{"compound": "YNi11Si", "space_group": "C2/m", "system": "neutral Si-on-Ni antisite (next to 8 Ni and 2 Si), 26-atom cell", "method": "r2SCAN meta-GGA", "N(E) within ~0.4 eV of E_F [states/eV per atom]": 1.001, "spin polarisation in the vicinity of the Fermi level [%]": -48.41, "total magnetization of the cell [Bohr magnetons]": 7.328, "largest single-site spin moment (m_max) [Bohr magnetons]": 0.637}
{"compound": "triclinic La₆As₂SbBi₃", "space_group": "P-1", "system": "P_Bi center (site 2 of 2), 1 of 9 replaced", "method": "GGA-PBEsol", "N(E) within ~0.4 eV of E_F [states/eV per atom]": 0.231}